Computed values

Q: What does G0W0@r2SCAN (with r2SCAN's spin-orbit coupling added) give for Mg3InAs3 in C2221?
A: The calculated Eg^dir (G0W0+SOC) is 1.47 eV and the calculated ΔEg (direct minus fundamental, SOC-corrected G0W0) is 0.00 eV.

Q: What does G0W0@r2SCAN (with r2SCAN's spin-orbit coupling added) give for Na2H4Te2O7 in P-1?
A: The calculated Eg^dir (G0W0+SOC) is 6.22 eV and the calculated ΔEg (direct minus fundamental, SOC-corrected G0W0) is 0.04 eV.

Task: estimate the G0W0@r2SCAN (with r2SCAN's spin-orbit coupling added) result for TlSeH in P21/m.
Answer: calculated Eg^dir (G0W0+SOC) 1.85 eV and calculated ΔEg (direct minus fundamental, SOC-corrected G0W0) 0.00 eV

Task: estimate the G0W0@r2SCAN (with r2SCAN's spin-orbit coupling added) result for IScTe in No. 216.
Answer: calculated Eg^dir (G0W0+SOC) 2.08 eV and calculated ΔEg (direct minus fundamental, SOC-corrected G0W0) 0.00 eV

Task: estimate the G0W0@r2SCAN (with r2SCAN's spin-orbit coupling added) result for Br₂FRb in No. 123.
Answer: calculated Eg^dir (G0W0+SOC) 4.29 eV and calculated ΔEg (direct minus fundamental, SOC-corrected G0W0) 0.00 eV

Task: estimate the G0W0@r2SCAN (with r2SCAN's spin-orbit coupling added) result for H₆IrK₂Tl in No. 225.
Answer: calculated Eg^dir (G0W0+SOC) 2.71 eV and calculated ΔEg (direct minus fundamental, SOC-corrected G0W0) 0.00 eV

Q: What does G0W0@r2SCAN (with r2SCAN's spin-orbit coupling added) give for BaTe₂ in No. 140?
A: The calculated Eg^dir (G0W0+SOC) is 2.27 eV and the calculated ΔEg (direct minus fundamental, SOC-corrected G0W0) is 0.76 eV.

Q: What does G0W0@r2SCAN (with r2SCAN's spin-orbit coupling added) give for BiFO₃Te in No. 14?
A: The calculated Eg^dir (G0W0+SOC) is 4.63 eV and the calculated ΔEg (direct minus fundamental, SOC-corrected G0W0) is 0.00 eV.

Task: estimate the G0W0@r2SCAN (with r2SCAN's spin-orbit coupling added) result for wurtzite-stannite CdGeLi₂S₄.
Answer: calculated Eg^dir (G0W0+SOC) 4.08 eV and calculated ΔEg (direct minus fundamental, SOC-corrected G0W0) 0.00 eV

Task: estimate the G0W0@r2SCAN (with r2SCAN's spin-orbit coupling added) result for BGa₃O₆ in No. 176.
Answer: calculated Eg^dir (G0W0+SOC) 6.23 eV and calculated ΔEg (direct minus fundamental, SOC-corrected G0W0) 0.25 eV

Task: estimate the G0W0@r2SCAN (with r2SCAN's spin-orbit coupling added) result for Cs2NaAs7 in R3m.
Answer: calculated Eg^dir (G0W0+SOC) 2.46 eV and calculated ΔEg (direct minus fundamental, SOC-corrected G0W0) 0.23 eV